First-principles data

* PmP3O9 (space group Cc): r²SCAN heat of formation -2.69 eV atom⁻¹
* C2H6BaN4O5 (space group P2_1/c, no. 14): r2SCAN+rVV10 heat of formation -0.99 eV atom⁻¹
* Hf2ZrRhAu2Al3 (space group Amm2, no. 38): r²SCAN heat of formation -0.79 eV atom⁻¹
* Rb3NaPb2F9 (space group P-3m1, no. 164): r²SCAN heat of formation -2.67 eV atom⁻¹
* V2RhIr5 (space group Amm2, no. 38): r²SCAN heat of formation -0.54 eV atom⁻¹
* LaAu2Sn3 (space group C2/m, no. 12): r²SCAN heat of formation -0.50 eV atom⁻¹
* C16H13BrO2 (space group Cc, no. 9): r2SCAN+rVV10 heat of formation -0.08 eV atom⁻¹
* SrPtSn2 (space group Immm, no. 71): r²SCAN heat of formation -0.80 eV atom⁻¹
* Ba2TmCu3O6 (space group P4/mmm, no. 123): r2SCAN+U heat of formation -2.21 eV atom⁻¹
* C11H14BrKN4O2Pt (space group C2/m, no. 12): r2SCAN+rVV10 heat of formation -0.24 eV atom⁻¹
* PrSm3S6 (space group P2_1/m, no. 11): r2SCAN+rVV10 heat of formation -2.41 eV atom⁻¹
* La2AgZn4In3 (space group P-4m2): r²SCAN heat of formation -0.43 eV atom⁻¹
* Tl2Ca3Br8 (space group C2/m, no. 12): r2SCAN+rVV10 heat of formation -1.86 eV atom⁻¹
* Hf10AuSn7 (space group P-31m, no. 162): r²SCAN heat of formation -0.46 eV atom⁻¹
* LiTbSe2 (space group R-3m): r²SCAN heat of formation -1.96 eV atom⁻¹
* Pd6AgAu (space group P4/mmm): r²SCAN heat of formation -0.04 eV atom⁻¹